Formula & Case & Functional & VBM depth below vacuum [eV] \\
\hline
ordered SnS₀.₅Se₀.₅ & two-dimensional (2D) nanosheet & HSE03 & 4.65 \\